Simulation summary

Calculations on ordered InAs0.25Sb0.75 (P3m1, #156) with SCAN yield a density of states within about 0.2 eV of the Fermi level of 0.032 states/eV per atom.

With DFT-LDA, we obtain for LaSc (P4/mmm, #123) ((001) in-plane biaxial strain of -1%) a density of states within about 0.2 eV of the Fermi level of 1.036 states/eV per atom and a mean Fermi velocity of 4.063 10⁵ m/s.

With DFT-LDA, we obtain for ordered SnSe0.5Te1.5 (P3m1, #156) a density of states within about 0.2 eV of the Fermi level of 0.564 states/eV per atom.

With DFT (PBE), we obtain for Mn2PI (R-3m, #166) (remark: not the ground state) a density of states within about 0.2 eV of the Fermi level of 0.673 states/eV per atom, a mean Fermi velocity of 2.532 10⁵ m/s, a spin polarisation near the Fermi level of -27.42 % and a largest spin moment on one atom of 2.638 μB.

Calculations on iron(II) selenide (FeSe) (P4/nmm, #129) with r2SCAN meta-GGA (remark: doubtful) yield a density of states within about 0.2 eV of the Fermi level of 0.721 states/eV per atom and a mean Fermi velocity of 2.482 10⁵ m/s.

Calculations on epsilon-tungsten semicarbide with DFT (PBE) yield a density of states within about 0.2 eV of the Fermi level of 0.570 states/eV per atom.

With DFT (PBE), we obtain for indium bismuthide (InBi) (P4/nmm, #129) (+2.4% axial strain along [001] at fixed cross-section) a density of states within about 0.2 eV of the Fermi level of 0.284 states/eV per atom, an energy relative to the unstrained cell of 1.704 meV/atom and a uniaxial stress, positive in tension of 0.738 GPa.

Calculations on ReNiP (F-43m) with DFT (PBE) yield a density of states within about 0.2 eV of the Fermi level of 1.039 states/eV per atom and a mean Fermi velocity of 2.146 10⁵ m/s.